First-principles data

Compound & System & Functional & Result \\
\hline
isolated neutral Ar–Pd atom pair & lowest-energy electronic state found & scalar-relativistic r2SCAN & energy difference ΔE between the second-lowest and lowest electronic configurations found at a separation of 0.25 Å 0.40 eV; energy difference ΔE between the second-lowest and lowest electronic configurations found at a separation of 0.3 Å 0.71 eV; energy difference ΔE between the second-lowest and lowest electronic configurations found at a separation of 0.4 Å 0.14 eV \\
an isolated pair of neutral N and Sb atoms & lowest electronic state found & scalar-relativistic r2SCAN & energy difference ΔE between the second-lowest and lowest electronic configurations found at a separation of 0.45 Å 0.02 eV; energy difference ΔE between the second-lowest and lowest electronic configurations found at a separation of 0.5 Å 0.74 eV; energy difference ΔE between the second-lowest and lowest electronic configurations found at a separation of 0.6 Å 0.01 eV; energy difference ΔE between the second-lowest and lowest electronic configurations found at a separation of 0.9 Å 0.62 eV; energy difference ΔE between the second-lowest and lowest electronic configurations found at a separation of 1 Å 0.38 eV; energy difference ΔE between the second-lowest and lowest electronic configurations found at a separation of 1.1 Å 0.90 eV \\
isolated neutral Cu–Se atom pair & lowest-energy electronic state found & scalar-relativistic r2SCAN & energy difference ΔE between the second-lowest and lowest electronic configurations found at a separation of 0.25 Å 0.79 eV; energy difference ΔE between the second-lowest and lowest electronic configurations found at a separation of 0.35 Å 0.92 eV; energy difference ΔE between the second-lowest and lowest electronic configurations found at a separation of 0.4 Å 0.98 eV; energy difference ΔE between the second-lowest and lowest electronic configurations found at a separation of 0.5 Å 0.78 eV; energy difference ΔE between the second-lowest and lowest electronic configurations found at a separation of 1.1 Å 0.19 eV; energy difference ΔE between the second-lowest and lowest electronic configurations found at a separation of 1.2 Å 0.42 eV \\
isolated neutral S–Co atom pair & lowest-energy electronic state found & scalar-relativistic r2SCAN & energy difference ΔE between the second-lowest and lowest electronic configurations found at a separation of 1.8 Å 0.73 eV \\
isolated neutral C–Ir atom pair & lowest-energy electronic state found & scalar-relativistic r2SCAN & energy difference ΔE between the second-lowest and lowest electronic configurations found at a separation of 0.2 Å 0.13 eV; energy difference ΔE between the second-lowest and lowest electronic configurations found at a separation of 0.25 Å 0.17 eV; energy difference ΔE between the second-lowest and lowest electronic configurations found at a separation of 0.3 Å 0.56 eV; energy difference ΔE between the second-lowest and lowest electronic configurations found at a separation of 0.6 Å 0.29 eV; energy difference ΔE between the second-lowest and lowest electronic configurations found at a separation of 1.4 Å 0.86 eV \\
isolated neutral Cr–Kr atom pair & lowest-energy electronic state found & scalar-relativistic r2SCAN & energy difference ΔE between the second-lowest and lowest electronic configurations found at a separation of 1.6 Å 0.68 eV; energy difference ΔE between the second-lowest and lowest electronic configurations found at a separation of 1.8 Å 0.01 eV; energy difference ΔE between the second-lowest and lowest electronic configurations found at a separation of 2 Å 0.41 eV; energy difference ΔE between the second-lowest and lowest electronic configurations found at a separation of 2.2 Å 0.69 eV; energy difference ΔE between the second-lowest and lowest electronic configurations found at a separation of 2.4 Å 0.90 eV \\
isolated neutral F–Os atom pair & lowest-energy electronic state found & scalar-relativistic r2SCAN & energy difference ΔE between the second-lowest and lowest electronic configurations found at a separation of 0.3 Å 0.46 eV; energy difference ΔE between the second-lowest and lowest electronic configurations found at a separation of 0.6 Å 0.24 eV; energy difference ΔE between the second-lowest and lowest electronic configurations found at a separation of 0.7 Å 0.88 eV; energy difference ΔE between the second-lowest and lowest electronic configurations found at a separation of 1.3 Å 0.19 eV; energy difference ΔE between the second-lowest and lowest electronic configurations found at a separation of 1.4 Å 0.56 eV; energy difference ΔE between the second-lowest and lowest electronic configurations found at a separation of 1.5 Å 0.71 eV \\
an isolated pair of neutral He and Rb atoms & lowest electronic state found & scalar-relativistic r2SCAN & energy difference ΔE between the second-lowest and lowest electronic configurations found at a separation of 0.3 Å 0.52 eV; energy difference ΔE between the second-lowest and lowest electronic configurations found at a separation of 0.35 Å 0.67 eV; energy difference ΔE between the second-lowest and lowest electronic configurations found at a separation of 0.4 Å 0.92 eV \\
isolated neutral Be–Lu atom pair & lowest-energy electronic state found & scalar-relativistic r2SCAN & energy difference ΔE between the second-lowest and lowest electronic configurations found at a separation of 1.3 Å 0.86 eV; energy difference ΔE between the second-lowest and lowest electronic configurations found at a separation of 1.4 Å 0.61 eV; energy difference ΔE between the second-lowest and lowest electronic configurations found at a separation of 1.5 Å 0.35 eV; energy difference ΔE between the second-lowest and lowest electronic configurations found at a separation of 1.6 Å 0.11 eV; energy difference ΔE between the second-lowest and lowest electronic configurations found at a separation of 1.8 Å 0.41 eV; energy difference ΔE between the second-lowest and lowest electronic configurations found at a separation of 2 Å 0.70 eV \\
isolated neutral K–Sc atom pair & lowest-energy electronic state found & scalar-relativistic r2SCAN & energy difference ΔE between the second-lowest and lowest electronic configurations found at a separation of 2.2 Å 0.46 eV; energy difference ΔE between the second-lowest and lowest electronic configurations found at a separation of 2.4 Å 0.43 eV; energy difference ΔE between the second-lowest and lowest electronic configurations found at a separation of 2.6 Å 0.36 eV; energy difference ΔE between the second-lowest and lowest electronic configurations found at a separation of 2.8 Å 0.28 eV \\
isolated neutral Cd–Au atom pair & lowest-energy electronic state found & scalar-relativistic r2SCAN & energy difference ΔE between the second-lowest and lowest electronic configurations found at a separation of 0.4 Å 0.43 eV; energy difference ΔE between the second-lowest and lowest electronic configurations found at a separation of 0.45 Å 0.97 eV; energy difference ΔE between the second-lowest and lowest electronic configurations found at a separation of 0.5 Å 0.82 eV; energy difference ΔE between the second-lowest and lowest electronic configurations found at a separation of 1 Å 0.29 eV; energy difference ΔE between the second-lowest and lowest electronic configurations found at a separation of 1.1 Å 0.20 eV; energy difference ΔE between the second-lowest and lowest electronic configurations found at a separation of 1.2 Å 0.31 eV \\
isolated neutral Ca–Te atom pair & lowest-energy electronic state found & scalar-relativistic r2SCAN & energy difference ΔE between the second-lowest and lowest electronic configurations found at a separation of 0.3 Å 0.08 eV; energy difference ΔE between the second-lowest and lowest electronic configurations found at a separation of 0.35 Å 0.02 eV; energy difference ΔE between the second-lowest and lowest electronic configurations found at a separation of 0.4 Å 0.80 eV; energy difference ΔE between the second-lowest and lowest electronic configurations found at a separation of 0.5 Å 0.17 eV; energy difference ΔE between the second-lowest and lowest electronic configurations found at a separation of 0.8 Å 0.53 eV; energy difference ΔE between the second-lowest and lowest electronic configurations found at a separation of 0.9 Å 0.90 eV \\
isolated neutral Mn–Rh atom pair & lowest-energy electronic state found & scalar-relativistic r2SCAN & energy difference ΔE between the second-lowest and lowest electronic configurations found at a separation of 0.7 Å 0.81 eV; energy difference ΔE between the second-lowest and lowest electronic configurations found at a separation of 0.8 Å 0.83 eV; energy difference ΔE between the second-lowest and lowest electronic configurations found at a separation of 0.9 Å 0.51 eV; energy difference ΔE between the second-lowest and lowest electronic configurations found at a separation of 1 Å 0.04 eV; energy difference ΔE between the second-lowest and lowest electronic configurations found at a separation of 1.1 Å 0.01 eV; energy difference ΔE between the second-lowest and lowest electronic configurations found at a separation of 1.2 Å 0.24 eV \\
an isolated pair of neutral Ru and Hg atoms & lowest electronic state found & scalar-relativistic r2SCAN & energy difference ΔE between the second-lowest and lowest electronic configurations found at a separation of 0.4 Å 0.28 eV; energy difference ΔE between the second-lowest and lowest electronic configurations found at a separation of 0.45 Å 0.37 eV; energy difference ΔE between the second-lowest and lowest electronic configurations found at a separation of 0.6 Å 0.85 eV; energy difference ΔE between the second-lowest and lowest electronic configurations found at a separation of 0.7 Å 0.43 eV; energy difference ΔE between the second-lowest and lowest electronic configurations found at a separation of 0.8 Å 0.03 eV; energy difference ΔE between the second-lowest and lowest electronic configurations found at a separation of 0.9 Å 0.33 eV \\
an isolated pair of neutral C and Au atoms & lowest electronic state found & scalar-relativistic r2SCAN & energy difference ΔE between the second-lowest and lowest electronic configurations found at a separation of 0.45 Å 0.70 eV; energy difference ΔE between the second-lowest and lowest electronic configurations found at a separation of 0.5 Å 0.27 eV; energy difference ΔE between the second-lowest and lowest electronic configurations found at a separation of 0.6 Å 0.62 eV \\
isolated neutral Xe–Ta atom pair & lowest-energy electronic state found & scalar-relativistic r2SCAN & energy difference ΔE between the second-lowest and lowest electronic configurations found at a separation of 0.45 Å 0.84 eV; energy difference ΔE between the second-lowest and lowest electronic configurations found at a separation of 0.5 Å 0.86 eV; energy difference ΔE between the second-lowest and lowest electronic configurations found at a separation of 0.7 Å 0.47 eV; energy difference ΔE between the second-lowest and lowest electronic configurations found at a separation of 0.8 Å 0.76 eV; energy difference ΔE between the second-lowest and lowest electronic configurations found at a separation of 0.9 Å 0.34 eV; energy difference ΔE between the second-lowest and lowest electronic configurations found at a separation of 1 Å 0.55 eV \\
isolated neutral Y–Zr atom pair & lowest-energy electronic state found & scalar-relativistic r2SCAN & energy difference ΔE between the second-lowest and lowest electronic configurations found at a separation of 1.1 Å 0.16 eV; energy difference ΔE between the second-lowest and lowest electronic configurations found at a separation of 1.2 Å 0.47 eV; energy difference ΔE between the second-lowest and lowest electronic configurations found at a separation of 1.3 Å 0.33 eV; energy difference ΔE between the second-lowest and lowest electronic configurations found at a separation of 1.4 Å 0.10 eV; energy difference ΔE between the second-lowest and lowest electronic configurations found at a separation of 1.5 Å 0.33 eV; energy difference ΔE between the second-lowest and lowest electronic configurations found at a separation of 1.6 Å 0.03 eV \\
an isolated pair of neutral V and Cr atoms & lowest electronic state found & scalar-relativistic r2SCAN & energy difference ΔE between the second-lowest and lowest electronic configurations found at a separation of 1.4 Å 0.73 eV; energy difference ΔE between the second-lowest and lowest electronic configurations found at a separation of 1.5 Å 0.01 eV; energy difference ΔE between the second-lowest and lowest electronic configurations found at a separation of 1.6 Å 0.26 eV; energy difference ΔE between the second-lowest and lowest electronic configurations found at a separation of 1.8 Å 0.55 eV \\
isolated neutral P–Mo atom pair & lowest-energy electronic state found & scalar-relativistic r2SCAN & energy difference ΔE between the second-lowest and lowest electronic configurations found at a separation of 1.3 Å 0.27 eV \\
isolated neutral Zn–Rh atom pair & lowest-energy electronic state found & scalar-relativistic r2SCAN & energy difference ΔE between the second-lowest and lowest electronic configurations found at a separation of 0.35 Å 0.06 eV; energy difference ΔE between the second-lowest and lowest electronic configurations found at a separation of 0.45 Å 0.07 eV; energy difference ΔE between the second-lowest and lowest electronic configurations found at a separation of 1.5 Å 0.90 eV; energy difference ΔE between the second-lowest and lowest electronic configurations found at a separation of 1.6 Å 0.36 eV; energy difference ΔE between the second-lowest and lowest electronic configurations found at a separation of 1.8 Å 0.20 eV; energy difference ΔE between the second-lowest and lowest electronic configurations found at a separation of 2 Å 0.37 eV \\
isolated neutral Na–Re atom pair & lowest-energy electronic state found & scalar-relativistic r2SCAN & energy difference ΔE between the second-lowest and lowest electronic configurations found at a separation of 0.25 Å 0.82 eV; energy difference ΔE between the second-lowest and lowest electronic configurations found at a separation of 0.35 Å 0.93 eV; energy difference ΔE between the second-lowest and lowest electronic configurations found at a separation of 0.4 Å 0.52 eV; energy difference ΔE between the second-lowest and lowest electronic configurations found at a separation of 0.45 Å 0.20 eV; energy difference ΔE between the second-lowest and lowest electronic configurations found at a separation of 0.5 Å 0.09 eV; energy difference ΔE between the second-lowest and lowest electronic configurations found at a separation of 0.7 Å 0.86 eV \\
isolated neutral Ni–Hg atom pair & lowest-energy electronic state found & scalar-relativistic r2SCAN & energy difference ΔE between the second-lowest and lowest electronic configurations found at a separation of 1.1 Å 0.36 eV; energy difference ΔE between the second-lowest and lowest electronic configurations found at a separation of 1.2 Å 0.31 eV; energy difference ΔE between the second-lowest and lowest electronic configurations found at a separation of 1.3 Å 0.90 eV; energy difference ΔE between the second-lowest and lowest electronic configurations found at a separation of 1.5 Å 0.76 eV; energy difference ΔE between the second-lowest and lowest electronic configurations found at a separation of 1.6 Å 0.53 eV; energy difference ΔE between the second-lowest and lowest electronic configurations found at a separation of 1.8 Å 0.14 eV \\
isolated neutral Sc–Sb atom pair & lowest-energy electronic state found & scalar-relativistic r2SCAN & energy difference ΔE between the second-lowest and lowest electronic configurations found at a separation of 1.8 Å 0.09 eV; energy difference ΔE between the second-lowest and lowest electronic configurations found at a separation of 2 Å 0.46 eV; energy difference ΔE between the second-lowest and lowest electronic configurations found at a separation of 2.2 Å 0.69 eV; energy difference ΔE between the second-lowest and lowest electronic configurations found at a separation of 2.4 Å 0.44 eV \\
isolated neutral F–Rh atom pair & lowest-energy electronic state found & scalar-relativistic r2SCAN & energy difference ΔE between the second-lowest and lowest electronic configurations found at a separation of 0.25 Å 0.15 eV; energy difference ΔE between the second-lowest and lowest electronic configurations found at a separation of 0.4 Å 0.96 eV; energy difference ΔE between the second-lowest and lowest electronic configurations found at a separation of 0.45 Å 0.39 eV; energy difference ΔE between the second-lowest and lowest electronic configurations found at a separation of 0.8 Å 0.88 eV; energy difference ΔE between the second-lowest and lowest electronic configurations found at a separation of 0.9 Å 0.99 eV; energy difference ΔE between the second-lowest and lowest electronic configurations found at a separation of 1.1 Å 0.98 eV \\